First-principles data

2×1-reconstructed Si(001) with all other surface sites terminated by H, reaction F* + H* → HF(g) (recombinative desorption) at facing atoms of two dimer rows (Si-F and Si-H), simulation cell of area 2.36 nm²; r2SCAN+rVV10; TS bond length of the new F-H bond: 1.04 Å; saddle-point distance R(Si···H) of the bond broken in the reaction: 2.15 Å; saddle-point distance R(Si···F) of the bond broken in the reaction: 2.26 Å
otherwise H-covered diamond(001)-2×1, reaction F* + H* → HF(g) (recombinative desorption) at the two atoms of one dimer (C-F and C-H), 1.01 nm² cell; r2SCAN+rVV10; d(F–H) at the TS (bond formed): 1.24 Å; R(C-H) in the transition-state geometry, bond broken: 1.32 Å; R(C-F) in the transition-state geometry, bond broken: 2.41 Å; lower bound on the imaginary vibrational wavenumber of the transition state: 1412 1/cm